| formula | space group | case | method | remark | result |
|---|---|---|---|---|---|
| am-HfO$_2$ with a surface OH concentration of 6.7 per nm² | - | Cl atom (in ClOS; bonded to S; accepting an H bond from O) of reacted SOCl2 (split into ClO2S (with O from the slab, on Hf) and Cl (on Hf)), at a coverage of 0.84/nm² | HSE06 ΔSCF on r2SCAN+rVV10 geometries | not checked against measurements; one small patch, and a learned potential made the glass; other products may be lower | chemical shift ΔE$_b$ of the chlorine 2p3/2 binding energy relative to chlorine bonded to sulfur in SOCl$_2$ vapour -3.57 eV |
| ordered Hf$_{0.5}$Zr$_{0.5}$O$_2$ | Pc | F at the O position ($\mathrm{F_{O}}$), polar orthorhombic phase, Hf and Zr in alternate (001) planes, charge 0, spin 1/2, on the O site with 1 Hf and 2 Zr at a mean 2.11 Å, about C1 symmetry, nucleus: Hf with 7 O at 2.06 to 2.23 Å, 3.38 Å from the atom with the most spin | DD-PBE0 on HSE06 geometries | - | Voronoi spin population of the atom 0.019 electrons |
| wurtzite GaN | P63mc | O on N's site, charge +1, no free-carrier scattering, 1e20 defects/cm³, averaged over directions | r2SCAN + T-matrix and Boltzmann transport | this method missed its lab check on dopants that give free carriers; the defect's scattering is probably a little low | lattice thermal conductivity reduction at 300 K 18 %; increase in thermal resistivity at 300 K 0.92 m K/kW |
| the reaction Ru(acac)3* → Ru(acac)2* + acac* on Ru(0001) precovered with 1.3 acac per nm² | - | 1.59 nm² cell, acac: acetylacetonate | rev-vdW-DF2 | this method missed its lab check on clean surfaces' barriers; the barrier may be too high, as the path starts above the reactants' lowest state; DFT didn't follow the whole path | transition-state energy relative to the adsorbed reactant 0.70 eV |
| SiMe3Cl adsorbed on α-cristobalite SiO2(101) with 4.9 F per nm² | - | molecularly adsorbed at 0.61 per nm² | r2SCAN+rVV10 | - | Bader charge on the adsorbate (net, positive for electron loss) 0.03 e; ΔE$_{vac}$ on adsorption -0.46 eV |
| amorphous InGaZnO$_4$ generated with a cooling rate of 270 K/ps | - | O atom (bonded to 3 In and 1 Zn at 1.99 to 2.37 Å), defect-free, melt-quenched sample 3 | r2SCAN with semicore states | such values missed their lab check; a learned potential made the glass | electric quadrupole coupling constant C_Q of the O-17 nucleus -2.46 MHz |
| the aqueous cleavage of the Si-N bond of Si(NHSiH3)2(NH2)-NHSiH3 (a cluster model of silicon nitride) by HF with H3O⁺ | - | 3 further explicit waters, etchant at 1 mol/L, its parts already together, associative path | ωB97M-V/C-PCM//B3LYP-D4 | this method missed its lab check; the change with temperature is unreliable; probably overstates the barrier, as another protonated group would leave first; ωB97M-V's Si-N barriers are far below those from measured etch rates | log10 k (Eyring, per bond, k in s⁻¹, 80 °C, 1 M preassociated etchant) 8.0 |
| the aqueous cleavage of the Si-O bond of SiF3-OB(OH)3⁻ (a cluster model of borosilicate glass) by HF with H3O⁺ | - | 3 further explicit waters, etchant at 1 mol/L, its parts already together, associative path | r2SCAN-D4/SMD//B3LYP-D4 | this method missed its lab check; in ωB97M-V/SMD it lies below a neighboring minimum, so is no barrier from that side | ΔG‡(TS2, H transfer) measured from the separated reactants at 25 °C -36.9 kJ/mol |
| NHN* dissociation to N$_2$* + H* on the HfN(100) surface exposing both Hf and N | - | - | harmonic transition-state theory on RPBE//rev-vdW-DF2 | the program warned about an electronic state | base-10 logarithm of the forward reaction rate constant in s⁻¹ at 200 °C 4.8; base-10 logarithm of the forward reaction rate constant in s⁻¹ at 300 °C 6.3; base-10 logarithm of the forward reaction rate constant in s⁻¹ at 400 °C 7.3; log10 of the reverse rate constant in s⁻¹ at 300 °C, per site at unit coverages -1.5 |
| isolated system of one neutral calcium atom and one neutral ruthenium atom | - | for the lowest-energy unrestricted determinant found | scalar-relativistic r2SCAN | - | ⟨S²⟩ at 2 Å 2.03 |
| e + BH(PH$_3$) → H + B(PH$_3$)+ + 2e (dissociative ionization, gas phase) | - | - | r2SCAN-D4//ωB97X-D3(BJ) | not checked against measurements | thermodynamic energy threshold E$_{thr}$ at 0 K 11.32 eV |
| gaseous methyl isocyanide (CNMe) | - | C atom (bonded to 3 H and N), gas phase, single molecule | r2SCAN+rVV10 | - | carbon–hydrogen bond length 1.09 Å; carbon–nitrogen bond length 1.41 Å |
| asymmetric 52.2° grain boundary (3 -4 0)/(2 -11 10) (Σ75) in CsCl-type IrAl | - | - | LAK + Landauer transport | the same calculation in r2SCAN missed its lab check on pure metals' clean boundaries; a form of nearly equal energy has another resistance; may not be converged | specific resistance 11.7 fΩ m²; average probability of electron reflection 76.7 %; conductance per area from the Landauer formula 0.06537 ×10¹⁵ S/m² |
| amorphous ternary oxide containing indium and gallium in a mole ratio of 1 to 1 | - | O atom (neighbours Ga at 1.87 Å (which has 5 O), Ga at 1.89 Å (5 O), In at 2.07 Å (5 O); 3.64 Å from the defect) at an O vacancy (charge +2; the missing O was bonded to 3 In; nearest metals In at 1.9 Å, In at 2.3 Å, In at 2.4 Å, In at 3.1 Å and Ga at 3.2 Å), broadened by 1 eV, energy scale aligned to the experimental peak of ZnO | LAK with a full core hole on r2SCAN geometries | such values missed their lab check; a learned potential made the glass | O K-edge onset energy (σ = 0.25 Mb) 532.02 eV; intensity-weighted mean energy of the O K-edge absorption (528–548 eV) 538.95 eV; energy of the 1st of 2 peaks in the oxygen K-edge X-ray absorption spectrum 534.2 eV; absorption peak position E$_{peak}$ at the O K edge (peak 2 of 2) 541.2 eV |
| polar Pca2₁ phase of Hf$_{0.5}$Zr$_{0.5}$O$_2$ with 6.25 cat.% Gd and compensating vacancies on 1.56% of O sites | - | coherent with the (111) plane of the polar phase at +2% biaxial strain, in its own most stable orientation, one SQS supercell (Hf$_{15}$Zr$_{15}$Gd$_2$O$_{63}$) | r2SCAN | not checked against measurements | smallest of the three pseudocubic lattice parameters 5.116 Å; b$_{pc}$ (a$_{pc}$ ≤ b$_{pc}$ ≤ c$_{pc}$) 5.141 Å; largest pseudocubic lattice parameter 5.326 Å |
| bare Co(0001) | - | ordered monolayer of the alkyne C10H18 (R-C≡CH → RCC* + ½ H2, R = octyl), 3.81 molecules per nm², 1 per cell | optB88-vdW on rev-vdW-DF2 geometries | this kind of calculation missed its lab check; such changes were mostly too negative; noisy by about 0.05 eV | work function shift relative to the uncoated surface -1.20 eV |